According to rev-vdW-DF2, trigonal GeBi2Sb2Te7 (P-3m1) (-2.25% strain along [11-20], no Poisson relaxation) has a mean distance to the nearest neighbour of 3.036 Å, a shortest distance from Bi to its first shell of neighbours of 3.057 Å and a longest distance from Bi to its first shell of neighbours of 3.249 Å.
According to GGA-PBEsol, vacancy-ordered double perovskite rubidium hexachlorostannate (using the Cs2SnCl6 cell parameters) has a mean distance to the nearest neighbour of 2.717 Å and a mean distance from the Rb site to its 12 nearest neighbours of 3.653 Å.
At the r²SCAN level, HfTaTi2O8 (C2/m) (on the lattice of HfTaNb2O8) shows a mean distance to the nearest neighbour of 2.006 Å and a mean distance from the Ti site to its 6 nearest neighbours of 2.045 Å.
According to r²SCAN, Ni2CuSn (Fm-3m) (+1.5% shear strain between [110] and [001]) has a mean distance to the nearest neighbour of 2.541 Å, a shortest distance from Ni to its first shell of neighbours of 2.538 Å and a longest distance from Ni to its first shell of neighbours of 2.586 Å.
According to r²SCAN, rutile vanadium dioxide (shear strain of +3.6% between the [110] and [001] directions) has a mean distance to the nearest neighbour of 1.902 Å, a shortest distance from V to its first shell of neighbours of 1.892 Å and a longest distance from V to its first shell of neighbours of 1.934 Å.
According to r2SCAN+rVV10, orthorhombic PbMgSe2 (Amm2) (using the PbCdSe2 cell parameters) has a mean distance to the nearest neighbour of 2.722 Å and a mean distance from the Mg site to its 5 nearest neighbours of 2.877 Å.
According to r²SCAN, HfZrV6Ge4 (Amm2) (on the lattice of HfZrTi6Ge4) has a mean distance to the nearest neighbour of 2.674 Å and a mean distance from the V site to its first shell of neighbours of 2.682 Å.
According to GGA-PBEsol, WMnFeZn (F-43m) (on the lattice of WMnFeAl) has a mean distance to the nearest neighbour of 2.512 Å and a mean distance from the Zn site to its 8 nearest neighbours of 2.512 Å.
According to r²SCAN, trigonal RuRh (P-3m1) (+3% strain along [11-20], no Poisson relaxation) has a mean distance to the nearest neighbour of 2.648 Å, a shortest distance from Ru to its first shell of neighbours of 2.626 Å and a longest distance from Ru to its first shell of neighbours of 2.789 Å.
According to HSE06+D3, trigonal Cd2Al2Se3Te2 (P-3m1) (+3% (0001) biaxial strain, out-of-plane dimension fixed) has a mean distance to the nearest neighbour of 2.572 Å, a shortest distance from Al to its first shell of neighbours of 2.305 Å and a longest distance from Al to its first shell of neighbours of 2.305 Å.
At the r²SCAN level, cubic lanthanum nitride (Fm-3m) (using the ThN cell parameters) shows a mean distance to the nearest neighbour of 2.585 Å and a mean distance from the La site to its 6 nearest neighbours of 2.585 Å.
According to r²SCAN, HfSi2 (P6222) (on the lattice of TiSi2) has a mean distance to the nearest neighbour of 2.560 Å and a mean distance from the Hf site to its 10 nearest neighbours of 2.666 Å.